rhombohedral (H3O)NH4Ge2I6 [R3]
functional: r2SCAN+rVV10
net magnetization: 0.0 μ_B/atom

SrCa2O3 [P-3m1]
functional: DFT-HSE06
minimum vertical separation between the two lowest conduction bands near the CBM (HSE06, up to 5 eV): 2.11 eV

orthorhombic Al2HfO5 [Cmcm]
functional: DFT-r2SCAN
E_form: -3.4 eV per atom

CuAlP2Se6 [R3]
functional: r2SCAN+D4
mass per unit volume: 4.49 g/cc
energy relative to the most stable decomposition products: -15 meV per atom

tetragonal KNaSr2Ti2Ta2N8 [P4/nmm]
functional: DFT-r2SCAN
V/N: 15 Å³/atom

filled skutterudite LaFe4P12
functional: DFT-r2SCAN
mass per unit volume: 5.13 g/cc
energy relative to the most stable decomposition products: -2 meV per atom
cohesive energy E_c: 4.28 eV per atom
electronic DOS g(E_F): 0.41 per eV per atom
observed: density 5.08 g/cm³ (X-ray density, X-ray diffraction)

KYMgSeS2 [R3m], P on S's site
functional: r2SCAN, against HSE06's band edges
donor level below the CBM: 2.86 eV
acceptor transition level relative to the valence band maximum: 1.19 eV
depth of the defect's deepest level from the nearer band edge: 1.19 eV

orthorhombic K2MgTiO4 [Pca2_1]
functional: r2SCAN+rVV10
incompressibility: 56 GPa